crystal & space group & system & theory & result \\
\hline
Cr3 Fe1 Mn2 O8 & R-3m, no. 166 & neutral chromium vacancy defect (Vac_Cr), 28-atom simulation cell & HSE06 & computed largest energy gap near the Fermi level 0.579 eV; computed E_gap (HOMO-LUMO) 0.033 eV; net spin magnetic moment per cell 2 Bohr magnetons; largest on-site spin moment 4.196 Bohr magnetons \\
Pt9 Ti1 Zr2 & P-3m1, no. 164 & - & MACE-MPA-0 (machine-learned potential) & Hill shear modulus 99.18 GPa; Hill Young's modulus EH 261.6 GPa; maximum phonon frequency at Γ (simulation cell) 215.9 1/cm; ΔH_mix relative to TiPt3 (Pm-3m) and ZrPt3 (Pm-3m) 9.768 meV/atom; Hill-averaged Poisson ratio 0.319; aggregate compressional wave velocity VP 4.688 km/s \\
I12 K1 Rb3 Sn2 & P1, no. 1 & - & r²SCAN & average volume per atom 44.1 Å3/atom \\
V2 W1 & - & (10-10) film, ~11 Å slab cut parallel to {211} of the cubic parent structure, with Nb occupying the outermost V sites & HSE06 & density of states within about 0.2 eV of the Fermi energy 0.806 states/eV per atom \\